Computed values

TiSi3O8 (space group P2/m), (001) plane strained biaxially by +1.5% | optB88-vdW | hole effective mass m_h* harmonically averaged over directions: 1.568 m_e | E_strain: 5.463 meV/atom | avg. in-plane stress (+ = tension): 6.593 GPa
PbBiSe2F (space group P4/nmm), on the lattice of BaBiSe2F | DFT-PBEsol | calculated E_g^dir: 0.885 eV
CuAlS2 (copper aluminum sulfide) (space group P4_2/m), cell parameters taken from CuAlSe2 | DFT-PBEsol | conduction-band effective mass: 0.64 m_e [measured: unstrained CuAlS2 (I-42d): electron mass = 0.12 m_e (single crystal, exciton reflectivity analysis)]
CaZnSe2 (space group I-42d) | DFT-r2SCAN | minimum optical phonon frequency ω_min at the Γ point (imaginary modes negative): 64.94 cm^-1
NaBaOH (space group P4/nmm) | HLE16 (remark: doubtful) | hole effective mass m_h* harmonically averaged over directions: 1.597 m_e
Ti3Nb2V2 (space group C2/m) | MACE-MPA-0 (machine-learned potential) | G_H: 18.84 GPa | VRH Young's modulus: 53.65 GPa | VRH Poisson's ratio: 0.424 | longitudinal wave velocity of the polycrystalline aggregate: 4.767 km/s | shear sound speed (polycrystalline): 1.736 km/s | Debye temperature Θ_D from the average sound velocity: 231.2 K
TiVMo2O6 (space group R3) | DFT-PBEsol (remark: doubtful) | atomic volume: 10 A^3/atom
Al5P3As2 (space group C2), on the lattice of Ga5P3As2 | DFT-PBEsol | hole effective mass m_h* harmonically averaged over directions: 0.308 m_e